According to MACE-MPA-0 (machine-learned potential), Pb<sub>2</sub>Mn<sub>3</sub>Sc (space group #164) (remark: not the ground state; doubtful: the cell and its end members may not have kept one structure) has an energy of mixing from Sc2Pb and Mn2Pb in the P63/mmc structure of -72.79 meV/atom.

At the DFT-HSE06 level, Pb<sub>2</sub>MnSc<sub>3</sub> (space group #164) (remark: doubtful: the cell and its end members may not have kept one structure) shows an energy of mixing from Sc2Pb and Mn2Pb in the P63/mmc structure of -83.87 meV/atom.